Computed values

When tetragonal K2SeI4 (space group I4/mmm) is calculated with PET-MAD-S 1.6+D3(BJ) (machine-learned potential), the shear modulus (VRH average) is 6.59 GPa, the Young's modulus E in the Hill approximation is 16.57 GPa, the C11 is 28.41 GPa, the C12 is 5.10 GPa, the C13 is 3.92 GPa and the C33 is 20.96 GPa.
When tetragonal CaRuRhP2 (space group I-4m2) is calculated with SevenNet-l3i5 (machine-learned potential), the shear modulus (VRH average) is 48.48 GPa, the Young's modulus E in the Hill approximation is 126.3 GPa, the C11 is 232.1 GPa, the C12 is 110.1 GPa, the C13 is 66.03 GPa and the C33 is 108.7 GPa.
When rhombohedral HfW2N3 (space group R32) is calculated with PET-MAD-S 1.6 (machine-learned potential), the shear modulus (VRH average) is 189.4 GPa, the Young's modulus E in the Hill approximation is 470.5 GPa, the C11 is 557.5 GPa, the C12 is 179.4 GPa, the C13 is 158.6 GPa and the C33 is 634.0 GPa.
We ran PET-OMat-S (machine-learned potential) on Y2NS (space group R3m) and found that its shear modulus (VRH average) is 69.76 GPa, its Young's modulus E in the Hill approximation is 172.1 GPa, its C11 is 190.2 GPa, its C12 is 64.57 GPa, its C13 is 55.98 GPa and its C33 is 238.2 GPa.
When monoclinic Si6CSn2Ge3 (space group C2) is calculated with PET-OMAD-S (machine-learned potential), the shear modulus (VRH average) is 46.58 GPa, the Young's modulus E in the Hill approximation is 117.2 GPa, the ω_max(Γ) of the simulation cell is 653.2 cm^-1, the excess enthalpy over a mechanical mixture of C2 Si6CGe5 and C2 Si6CSn5 is 14.92 meV/atom, the Poisson's ratio (Hill) is 0.258 and the longitudinal wave speed cL in a polycrystal is 5.754 km/s.
When tetragonal Be2CuGaS4 (space group I-42m) is calculated with PET-MAD-S 1.6 (machine-learned potential), the shear modulus (VRH average) is 47.82 GPa, the Young's modulus E in the Hill approximation is 121.6 GPa, the C11 is 129.2 GPa, the C12 is 65.38 GPa, the C13 is 69.21 GPa and the C33 is 133.2 GPa.
We ran PBEsol on orthorhombic Cd2AlNO2 (space group Cmc2_1) and found that its shear modulus (VRH average) is 39.10 GPa, its Young's modulus E in the Hill approximation is 106.7 GPa, its Poisson's ratio (Hill) is 0.364, its longitudinal wave speed cL in a polycrystal is 5.521 km/s and its transverse elastic wave velocity in the polycrystal is 2.553 km/s.
We ran SevenNet-0 (machine-learned potential) on RbInO2 (space group R-3m) and found that its shear modulus (VRH average) is 38.73 GPa, its Young's modulus E in the Hill approximation is 100.4 GPa, its C11 is 153.3 GPa, its C12 is 69.01 GPa, its C13 is 38.26 GPa and its C33 is 144.6 GPa.